compound	symmetry	case	method	remark	result
wurtzite gallium mononitride	P6<sub>3</sub>mc	As–Be complex (As<sub>N</sub>–Be<sub>Ga</sub>), charge 0, spin 1/2, about Cs symmetry, nucleus: Ga with 4 N at 1.94 to 1.95 Å, 4.77 Å from the atom with the most spin, mean of 2 alike	HSE	-	net spin on the atom (in its Voronoi cell) 0.008 electrons; net s spin on the atom (in its PAW sphere) 0.002 electrons; net p spin on the atom (in its PAW sphere) 0.006 electrons; net d spin on the atom (in its PAW sphere) 0.003 electrons
hafnium(IV) silicate	I4<sub>1</sub>/amd	Sb incorporated on the Hf sublattice (Sb<sub>Hf</sub>), charge 0, spin 1/2, about D2d symmetry, nucleus: O with 1 Si at 1.62 Å and 2 Hf at 2.11 to 2.27 Å, 4.54 Å from the atom with the most spin, mean of 4 alike	HSE	this charge is never the stable one; the sign means little, as η is near 1	quadrupole coupling eQVzz/h of ¹⁷O -2.89 MHz; field-gradient asymmetry η 0.93